Calculated properties

Crystal	Case	Functional	Remark	Activation energy for molecular desorption from the Arrhenius equation at 250 °C [eV]	log10 of the first-order rate constant for molecular desorption in s⁻¹ at 150 °C	log10 of the first-order rate constant for molecular desorption in s⁻¹ at 250 °C	log10 of the first-order rate constant for molecular desorption in s⁻¹ at 350 °C
amorphous SiO2 with 4.1 OH per nm²	bis(2,4-dimethylpentadienyl)ruthenium adsorbed on a full inhibitor layer of (dimethylamino)trimethylsilane (bound by SiMe3(NMe2) + H* → SiC3H9* + C2H7N; 2.8 per nm²), less one molecule per cell,, 1.45 nm² cell	transition-state theory on optB88-vdW//r²SCAN+rVV10	not checked against measurements; one patch of a glass that a learned potential made; the slab has a lower form; with estimated vibrations	0.90	8.2	10.3	11.6